We ran rev-vdW-DF2 on the fragmentation of adsorbed RuCl(CO)3 into RuCl(CO)2 and CO adspecies on Al-terminated RuAl(100) (remark: the saddle has no imaginary mode on a rigid slab) and found that its Ru-C distance in the transition state (breaking bond) is 3.02 Å, its net Bader charge on the adsorbate in the transition state is -3.27 e and its zero-point correction to the forward barrier is -0.01 eV.
When the reaction Ru(dmpd)* + O* → Ru* + CH3C(CH2)CHC(CH3)CH2O* on Ru(0001) (dmpd: 2,4-dimethylpentadienyl) is calculated with rev-vdW-DF2 (remark: the saddle is only one stage's, and another may be higher; DFT didn't follow the whole path; the saddle is mainly another motion than the bond's breaking), the Ru-C distance in the transition state (breaking bond) is 2.11 Å, the C-O distance in the transition state (forming bond) is 1.44 Å, the magnitude of the transition state's imaginary frequency (rigid slab) is 75 cm-1, the net Bader charge on the adsorbate in the transition state is -0.50 e and the zero-point correction to the forward barrier is -0.01 eV.
When the reaction Ru(acac)(CO)* → Ru(acac)* + CO* on Ru/Si-terminated CsCl-type RuSi(110) (acac: acetylacetonate) is calculated with rev-vdW-DF2, the Ru-C distance in the transition state (breaking bond) is 2.28 Å, the magnitude of the transition state's imaginary frequency (rigid slab) is 53 cm-1, the net Bader charge on the adsorbate in the transition state is -0.65 e and the zero-point correction to the forward barrier is -0.01 eV.